hexagonal ruthenium metal (space group P6₃/mmc, #194), adsorbed atomic S on the (0001) surface, bulk-terminated (011̄9) vicinal with A and B steps in alternation, average terrace 10.5 Å, step-bound S at the A step (square-microfacet close-packed step), S spacing 8.1 Å along the step, 2 foot + 2 edge + 1 terrace Ru neighbours by RPBE on rescaled PBEsol geometries (remark: not checked against measurements) → ΔE vs. lowest-energy terrace site -0.17 eV
cubic rhodium metal (space group Fm3̄m, #225), adsorbed atomic Cl on the (111) surface, hcp-hollow adsorption of Cl midway between close-packed steps (type B, triangular microfacet), 3-fold coordinated by terrace Rh, Cl–Cl spacing 8.0 Å in the step direction, unreconstructed vicinal (332) with 12.3 Å terraces by r2SCAN+rVV10 on rescaled PBEsol geometries (remark: not checked against measurements; run without spin, though the metal is nearly magnetic) → ΔE vs. lowest-energy terrace site 0.12 eV
cubic copper (space group Fm3̄m, #225), adsorbed atomic P on the (100) surface, P adsorbed at the step of unreconstructed (9 1̄ 1) (step line along [011], 11.4 Å terraces), one per 7.6 Å of step, bonded to 2 Cu of the step foot, 2 Cu of the terrace and 1 Cu of the step edge by r2SCAN+rVV10 on rescaled PBEsol geometries (remark: not checked against measurements) → ΔE vs. lowest-energy terrace site -0.09 eV
cubic cobalt (space group Fm3̄m, #225), adsorbed atomic H on the (111) surface, fcc-hollow adsorption of H midway between close-packed steps (type B, triangular microfacet), 3-fold coordinated by terrace Co, H–H spacing 7.3 Å in the step direction, unreconstructed vicinal (332) with 11.3 Å terraces by RPBE on rescaled PBEsol geometries (remark: not checked against measurements) → ΔE vs. lowest-energy terrace site 0.00 eV
cubic nickel monoaluminide (space group Pm3̄m, #221), adsorbed atomic O on the (110) surface, ideal unreconstructed (5 4 1̄) vicinal, 10.5 Å terraces, steps running along [11̄1], O decorating the step at a linear density of 1/9.9 Å⁻¹ and bonded to 1 Al and 1 Ni at the step edge plus 1 Al at the step foot by RPBE on rescaled PBEsol geometries (remark: not checked against measurements) → ΔE vs. lowest-energy terrace site -0.25 eV